Computed values

We ran r2SCAN on HgBe2Te3 (Fdd2, #43) and found that its shear modulus is 29 GPa and its tensile modulus is 73 GPa.
We ran r2SCAN on Tl2PbScIn3S8 (C2/m, #12) and found that its magnetic moment per atom is 0.00 μB per atom.
When LiNbN2 (I41/amd) is calculated with r2SCAN, the formation energy from the elements is -1.13 eV per atom.
When Ba2AlTaO6 (Fm-3m) is calculated with r2SCAN, the mass density is 7.58 g/cc, the formation energy with respect to competing phases is 0 meV per atom and the cohesion energy is 6.57 eV per atom.
We ran r2SCAN+rVV10 on AgSbTe2 (P-42_1m, #113) and found that its magnetic moment per atom is 0.00 μB per atom.
We ran r2SCAN+rVV10 on Ca2GeSe3 (Cm, #8) and found that its magnetic moment per atom is 0.00 μB per atom.
When CaTiSiO5 (C2/c, #15) is calculated with PBE0, the formation energy from the elements is -3.20 eV per atom. Experimentally, CaTiSiO5 (P21/c) has a formation enthalpy of -2603.3 kJ/mol (298 K).
We ran r2SCAN+rVV10 on CuHgZn (Imma, #74) and found that its formation energy from the elements is 0.03 eV per atom.
When Ag3Pb2Si3P6 (I-43m, #217) is calculated with r2SCAN+rVV10, the formation energy from the elements is -0.13 eV per atom.
We ran Meep, on r2SCAN+U with the gap of HSE06 on KTaSb2O6 (Pa-3) (gap: HSE06, wavelength: 193, period: 100, width: 30, height: 150) and found that its wire grid polarizer contrast ratio at 193 nm is 37.4 dB and its transmission of the wire grid at 193 nm is 28 %.
We ran r2SCAN, harmonic on alpha-ZnP2O6 (C2/c) and found that its lowest optical phonon frequency ω_opt(Γ) in r2SCAN (< 0 if imaginary) is 98 1/cm, its maximum Γ-point phonon frequency ω_max (r²SCAN, no non-analytic term correction) is 1260 1/cm, its lowest r2SCAN phonon frequency at zone-boundary points q = G/2 (negative if imaginary) is 58 1/cm, its r2SCAN imaginary soft-mode frequency (most negative value, 0 if none) is 0 1/cm, its highest r2SCAN phonon frequency is 1355 1/cm and its phonon DOS centroid (r2SCAN) is 520 1/cm.
We ran r2SCAN+U on V2W2O11 (R-3m, #166) (remark: without LO-TO splitting) and found that its top zone-centre optical mode is 1061 1/cm.
We ran r2SCAN on Na2LuS2 (P-3m1, #164) and found that its 633 nm reflectivity contrast between light polarizations is 16 points.
We ran PBEsol on ScZr4Ru3 (P4/mmm, #123) and found that its min ω_opt(Γ) is 59 1/cm, its ω_max(Γ) without LO-TO splitting is 252 1/cm and its ν(Sc) for oscillation in unison with its own images is 169 1/cm.
When LiSc3As2TeS (P2_1/m, #11) is calculated with r2SCAN, the mass density is 4.32 g/cc, the formation energy with respect to competing phases is 34 meV per atom, the cohesion energy is 4.70 eV per atom and the electronic density of states at the Fermi level N(EF) is 0.07 per eV per atom.
When Sc3SiB5 (P-62m, #189) (spin-orbit: if heavy) is calculated with phonons alone in r2SCAN, at 300 K, the phonon-limited electrical resistivity at 300 K (r2SCAN, including any spin-orbit correction) is 10.82 uOhm cm and the electron λ_mfp (300 K, r2SCAN, any SOC correction applied) is 12.6 nm.